Formula & Method & Result \\
\hline
a Σ7 twist (111) grain boundary in Cu with its roomy atom taken out and its tight atom taken out & PET-MAD (a learned potential, grain ang: 18, relaxed ang: 14) & grain boundary segregation energy per defect -0.356 eV; grain boundary excess energy 1.06 J/m^2; grain boundary excess volume 0.458 angstrom \\
Cu Σ17(530) GB with S_i (site 1) + 2 Cu vacancies (loose site and tight site) & PET-MAD (a learned potential) & grain boundary segregation energy per defect -0.903 eV; grain boundary excess volume 0.746 angstrom \\
O$_{ads}$ on Rh(111) covered with one monolayer of Co (strain = -4%) & BEEF-vdW (Quantum ESPRESSO) & ΔE$_{ads}$(O, θ = 1/4 ML) -2.63 eV; O adsorption energy (θ = 1/4 → 1/2 ML) -1.85 eV; adsorption energy E$_{ads}$ of the O added between 1/2 and 1 ML -1.33 eV; Δφ(θ = 1/4 ML) 0.68 eV \\
BCl + H$_{3}$Si–GeH$_{3}$ insertion reaction & HSE06 (PySCF) & energy of the insertion transition state relative to the free reactants 30.48 kJ mol⁻¹; reaction energy ΔE -229.20 kJ mol⁻¹; singlet-triplet energy difference of the attacking reactant 203.46 kJ mol⁻¹ \\
a Σ3(112) grain boundary in Ir with B in hole 1, in a 2-fold cell & PET-MAD (a learned potential) & grain boundary segregation energy per defect -1.51 eV; grain boundary excess energy 0.179 J/m^2; grain boundary excess volume 0.302 angstrom \\
Ga hopping along Si⁰-Si³⁺-O at a rough Si(001)/SiO2 interface (entry 1: Si-Si 2.35 Å, Si-O-Si 115°) at +0.4% strain & HSE06 (VASP, on relaxed structures) & total-energy change for the migration step 0.432 eV; migration barrier 0.503 eV \\
O$_{2}$ on an initially clean rhodium (111) face & PET-MAD (a learned potential, free layers: 2, layers: 4) & E$_{a}$ for O$_{2}$ dissociation 0.00 eV; energy of dissociative adsorption of O$_{2}$ -5.71 eV \\
Sb substituting for Si in atomic layer 1 of the interface between amorphous Co$_{0.50}$Si$_{0.50}$ and Si (site 3, coordinated by 4 Co and 2 Si, sample 2) & r2SCAN & dopant-induced volume change 9.54 Å^3; residual energy (dopant removed) 0.00026 eV; absolute residual volume change after dopant removal 0.0085 Å^3 \\
oxygen on Au(111) at +2% strain & the mean of r2SCAN and BEEF-vdW & ΔE$_{ads}$(O, θ = 1/4 ML) -0.222 eV; Δφ(θ = 1/4 ML) 0.65 eV; layer inversion energy for the two outermost layers under adsorbed oxygen 0.00 eV per atom \\
Σ5(310) grain boundary of W doped interstitially with O at site 1 & PET-MAD (a learned potential) & grain boundary segregation energy per defect -3.73 eV; grain boundary excess energy -1.61 J/m^2; grain boundary excess volume 0.573 angstrom \\
O* on strained Mo(110) (ε = +1%) & PET-MAD (a learned potential) & ΔE$_{ads}$(O, θ = 1/4 ML) -5.10 eV; O adsorption energy (θ = 1/4 → 1/2 ML) -4.86 eV; adsorption energy E$_{ads}$ of the O added between 1/2 and 1 ML -4.25 eV; frequency of the oxygen vibration normal to the surface at 1/4 ML coverage 471 cm-1 \\
sulfur hop along Si¹⁺–O–Si⁴⁺, with Ge substituted for both Si atoms and Po for O, in model C of the Si(111)/SiO$_{2}$ interface (across site 30, Si–O–Si bond angle of 144°) & PET-MAD (a learned potential) & total-energy change for the migration step 0.409 eV; migration barrier 1.21 eV \\